First-principles data

non-crystalline HfO₂ with 6.7 surface OH groups per square nanometer, reaction O-[C3H9Si]* + HfCl4 → O-HfCl3* + [C3H9Si]Cl at a full inhibitor layer of (dimethylamino)trimethylsilane (bound by SiMe3(NMe2) + H* → SiC3H9* + C2H7N; 2.5 per nm²), 1.19 nm² supercell; HSE06-D3(BJ)//r²SCAN+rVV10 (remark: not checked against measurements; one patch of a glass that a learned potential made); transition-state energy (relative to the separated reactants): -0.25 eV; activation barrier (from the adsorbed state): 1.26 eV; reaction energy (from the separated reactants to the adsorbed products): -1.52 eV; reaction energy (from the separated reactants to the separated products): -1.14 eV
a-Si₃N₄ surface at coverages of 4.3 nm⁻² for NH₂ and 4.3 nm⁻² for NH, etch step (*N)3Si(NH2) + HF(g) + NH3(g) → (*N)3SiF + NH3(g) + NH3(g) (HF replacing NH2, with NH3 as the proton's relay), at the silicon atom originally bound to nitrogen at 1.72, 1.75, 1.77 and 1.77 Å, with the 1.72 Å bond being cleaved, 1.16 nm² slab model; RPBE//r²SCAN+rVV10 (remark: r2SCAN+rVV10 missed its lab check on barriers; its edge-sharing tetrahedra may be unusually reactive; one patch of a glass that a learned potential made; one site of one small amorphous model; the surface is metastable, as it has a lower form); transition-state energy (relative to the separated reactants): 0.67 eV; reverse barrier (from the adsorbed products): 1.92 eV
amorphous SiO₂ with a methylated surface, used as a model of SiOCH, having 2.8 Si-CH₃ and 1.4 OH per square nanometer, reaction O-H* + Ru(EtCp)2 → O-Ru(EtCp)* + EtCpH (Ru(EtCp)2 = bis(ethylcyclopentadienyl)ruthenium) at a full inhibitor layer of benzoic acid (bound by PhCOOH + OH* → C7H5O2* + H2O; 0.7 per nm²), 1.45 nm² supercell; HSE06-D3(BJ)//r²SCAN+rVV10 (remark: not checked against measurements; an unconfirmed saddle; one patch of a glass that a learned potential made; the slab may have a lower form); transition-state energy (relative to the separated reactants): 1.74 eV; activation barrier (from the adsorbed state): 2.66 eV; shift of the transition-state energy by the inhibitor (inhibited less uninhibited surface, each at its best site): 0.50 eV
amorphous Si2N2O with 1.7 NH2, 3.4 OH and 3.4 NH per nm², reaction O-[C3H9Si]* + MoCl5 → O-MoCl4* + [C3H9Si]Cl at a full inhibitor layer of (dimethylamino)trimethylsilane (bound by SiMe3(NMe2) + H* → SiC3H9* + C2H7N; 2.5 per nm²), 1.18 nm² cell; r²SCAN+rVV10 (remark: not checked against measurements; from a constrained structure, not a true saddle; its edge-sharing tetrahedra may be unusually reactive; one patch of a glass that a learned potential made; the slab has a lower form); transition-state energy (relative to the separated reactants): 1.36 eV; activation barrier (from the adsorbed state): 1.94 eV
amorphous carbon-doped silicon oxide (SiCOH) with a methyl/Si molar ratio of unity (represented by Si₂₂C₂₂O₃₃H₆₆), reaction Si-CH3 + H2O → Si-OH + CH4 of one molecule with one Si-CH3 bond, for one representative 1.84 Å Si–C bond, attacked Si coordinated by 3 O and 1 C, leaving C by 3 H and 1 Si, at 111°, 111° and 111° to the breaking bond; rev-vdW-DF2 on r²SCAN+rVV10 geometries (remark: barely checked against measurements; the glass is a bond-switching model; probably about 0.2 eV too low, to judge by coupled cluster on molecules); transition-state energy (relative to the free gas and the empty glass): 1.74 eV; activation barrier (from the molecule's lowest state beside the bond): 2.27 eV
pristine W(110), reaction Hf(MeCp)2Me(OMe) → Hf(MeCp)2(OMe)* + Me* (Hf(MeCp)2Me(OMe) = methoxo(methyl)bis(methylcyclopentadienyl)hafnium) at a full inhibitor layer of ethanol (bound by EtOH → C2H5O* + ½ H2; 6.7 per nm²), 1.48 nm² supercell; r²SCAN+rVV10 (remark: not checked against measurements; an unconfirmed saddle; the inhibitors move aside, over an unknown barrier); transition-state energy (relative to the separated reactants): 2.09 eV; activation barrier (from the adsorbed state): 2.80 eV; shift of the transition-state energy by the inhibitor (inhibited less uninhibited surface, each at its best site): 5.17 eV
amorphous Ta2O5 with 4.7 OH per nm², reaction [C2H3O2]* + MoCl5 → Cl* + [C2H3O2]MoCl4* at a full inhibitor layer of acetic acid (bound by AcOH + OH* → C2H3O2* + H2O; 3.9 per nm²), less one molecule per cell,, 1.27 nm² cell; r²SCAN+rVV10 (remark: not checked against measurements; a higher saddle may lie on the way; an unconfirmed saddle; one patch of a glass that a learned potential made; other bonds change too; the slab has a lower form); transition-state energy (relative to the separated reactants): -1.13 eV; activation barrier (from the adsorbed state): 0.59 eV
ZrO₂ in the amorphous state, reaction Zr-O + H2O → Zr-OH + H-O of one molecule with one Zr-O bond, single site chosen for a low-energy product: bond length 1.96 Å, Zr under attack with 6 O neighbors, departing O with 2 Zr neighbors and a bond angle of 146°; r²SCAN on r²SCAN+rVV10 geometries (remark: barely checked against measurements; a learned potential made the glass; other bonds change too; probably about 0.2 eV too low, to judge by coupled cluster on molecules; the search is unsure in glasses with a metal; the attacked bond doesn't fully break); transition-state energy (relative to the free gas and the empty glass): 0.01 eV; activation barrier (from the molecule's lowest state beside the bond): 0.54 eV
bare TiN(100) surface, reaction [C5H7O2]* + RuCp2 → C5H5* + [C5H7O2]Ru(C5H5)* (RuCp2 = bis(cyclopentadienyl)ruthenium) at a full inhibitor layer of acetylacetone (enol) (bound by Hacac → C5H7O2* + ½ H2; 3.4 per nm²), 1.78 nm² supercell; rev-vdW-DF2//r²SCAN+rVV10 (remark: not checked against measurements; from a constrained structure, not a true saddle); transition-state energy (relative to the separated reactants): 5.67 eV; activation barrier (from the adsorbed state): 6.18 eV
pristine Ru(0001), reaction [C4H10O3P]H* + Ru(EtCp)2 → [C4H10O3P]Ru(EtCp)* + EtCpH (Ru(EtCp)2 = bis(ethylcyclopentadienyl)ruthenium) at a full inhibitor layer of butylphosphonic acid (bound by BuPO3H2 → PC4H10O3* + ½ H2; 5.7 per nm²), 1.57 nm² supercell; r²SCAN+rVV10 (remark: not checked against measurements; from a constrained structure, not a true saddle; the reference layer relaxed to a lower form); transition-state energy (relative to the separated reactants): 6.95 eV; activation barrier (from the adsorbed state): 7.62 eV
HfSiO₄ in the amorphous state, reaction Hf-O + H2O → Hf-OH + H-O of one molecule with one Hf-O bond, one representative site: d(Hf–O) = 1.98 Å, ∠Hf–O–Si = 134°, attacked Hf neighbors 6 O, leaving O neighbors 1 Si + 1 Hf; r²SCAN on r²SCAN+rVV10 geometries (remark: barely checked against measurements; a learned potential made the glass; other bonds change too; probably about 0.2 eV too low, to judge by coupled cluster on molecules; the search is unsure in glasses with a metal; the attacked bond doesn't fully break); transition-state energy (relative to the free gas and the empty glass): 0.66 eV
non-crystalline Al₂O₃ with 7.2 surface OH groups per square nanometer, reaction MoCl5 → MoCl4* + Cl* at a full inhibitor layer of hexanethiol (bound by HexSH + OH* → C6H13S* + H2O; 4.5 per nm²), less one molecule per cell,, 1.11 nm² supercell; rev-vdW-DF2//r²SCAN+rVV10 (remark: not checked against measurements; one patch of a glass that a learned potential made; the slab has a lower form; the top may be a constrained point on the way into the layer); transition-state energy (relative to the separated reactants): 0.08 eV; activation barrier (from the adsorbed state): 0.80 eV; shift of the transition-state energy by the inhibitor (inhibited less uninhibited surface, each at its best site): 1.50 eV